At the PET-OMat-S (machine-learned potential) level, Ti₂CoZn (space group P4/mmm, no. 123) shows a formation energy of -0.28 eV per atom.

At the r2SCAN level, Ni12Ag3Sn (space group P4/mmm) (remark: doubtful) shows a formation energy of 0.17 eV per atom.

According to HSE06, KZrS₂ (space group R3̄m, no. 166) (remark: doubtful: it includes the strain energy of another functional's geometry) has a formation energy of -1.64 eV per atom.

At the r2SCAN level, rutile (titanium dioxide) shows a formation energy of -3.32 eV per atom. As measured, it has a formation enthalpy of -218 kcal/mol (rutile).

According to r2SCAN+D4, ordered GaTeCl₀.₅Br₀.₅ (space group P1, no. 1) (P1 ordering) has a formation energy of -0.77 eV per atom.

At the MS-B86bl level, BaRhIrSn₂ (space group P4/nmm, no. 129) shows a formation energy of -0.52 eV per atom.

According to SevenNet-0 (machine-learned potential), CuTl₅ (space group P4/mmm, no. 123) has a formation energy of 0.11 eV per atom.

At the r2SCAN level, CsRbAgSb (space group P21/m) shows a formation energy of -0.50 eV per atom.